First-principles data

Rb<sub>2</sub>PO<sub>3</sub>F (dirubidium monofluorophosphate) (Pnma, #62) was studied in HSE06+D3, where its computed least direct gap equals 6.38 eV, its density equals 3.62 g/cm³ and its energy above competing phases equals -28 meV/atom. S1 Sn2 (Cmcm, #63) was studied in optB86b-vdW, where its volume equals 30.1 Å³ per atom. Within DFT-r2SCAN, the (101) face of Dy1 Pt1 Si1 (Pnma, #62) is found to have a surface energy of 1.27 J/m². Au1 Ga1 S1 Te1 (Cc, #9) was studied in Boltzmann equation in r2SCAN+rVV10, where its share of the lattice thermal conductivity that is tunnelling between modes at 300 K by the Boltzmann equation in r2SCAN equals 10.81 %, its ratio of the best direction's lattice thermal conductivity to the worst's at 300 K by the Boltzmann equation in r2SCAN equals 2.50, its lattice thermal conductivity in its worst direction at 300 K by the Boltzmann equation in r2SCAN equals 0.45 W/(m K), its mean width of the phonons, as a share of their frequency, at 300 K by the Boltzmann equation in r2SCAN equals 7.95 % and its mean lattice thermal conductivity at 300 K by the Boltzmann equation in r2SCAN equals 0.72 W/(m K). Within DFT-HSE06, Ag2 Cd1 S1 Sn1 Te3 (Cm, #8) is found to have a computed least direct gap of 0.61 eV. Within r2SCAN+rVV10, KPd2As2 (I4/mmm) is found to have a net magnetic moment of 0.00 μB per atom. SiC4N4H10 (P21) was studied in r2SCAN, of the electrons alone, at long wavelengths, where its birefringence equals 0.107 and its refractive index equals 1.493. Within DFT-r2SCAN, AuInSe2 (Cc) is found to have a net magnetic moment of 0.00 μB per atom. Within DFT-r2SCAN, Al2 C1 S1 (I-42d, #122) is found to have a lattice thermal conductivity in its best direction at 300 K by the Boltzmann equation in r2SCAN of 69.46 W/(m K) and a rise in the lattice thermal conductivity in r2SCAN at 300 K with one isotope of each element of 1.83 %. Ba1 Ge1 S3 (P2<sub>1</sub>/c, #14) was studied in DFT-HSE06, where its computed least direct gap equals 3.68 eV. gamma''-NbNi<sub>3</sub> (I4/mmm, #139) was studied in DFT-r2SCAN, where its phonon-limited resistivity at 300 K along the best direction in r2SCAN, with any correction for spin-orbit coupling equals 9.46 μΩ cm. Within r2SCAN, at 300 K with vibrations, Mg2 Te3 Zn1 (Cc, #9) is found to have a volume at 300 K with vibrations by r2SCAN of 32.25 Å³ per atom. Within DFT-r2SCAN, Be1 Cd1 Se2 (Pna2<sub>1</sub>, #33) is found to have a formation energy of -0.83 eV per atom. Ag3V2O8 (P-1) was studied in r2SCAN+U, where its shear modulus equals 25 GPa and its Young's modulus equals 66 GPa. Ir1 Sc1 Si1 (Pnma, #62) was studied in DFT-r2SCAN, where its shear modulus equals 98 GPa and its Young's modulus equals 249 GPa. Within Boltzmann equation in r2SCAN, melilite-type Ca<sub>2</sub>BeSi<sub>2</sub>O<sub>7</sub> is found to have a share of the lattice thermal conductivity that is tunnelling between modes at 300 K by the Boltzmann equation in r2SCAN of 18.83 %, a ratio of the best direction's lattice thermal conductivity to the worst's at 300 K by the Boltzmann equation in r2SCAN of 1.42, a lattice thermal conductivity in its worst direction at 300 K by the Boltzmann equation in r2SCAN of 2.74 W/(m K), a mean width of the phonons, as a share of their frequency, in r2SCAN at 300 K of 2.5 % and a mean lattice thermal conductivity at 300 K by the Boltzmann equation in r2SCAN of 3.51 W/(m K).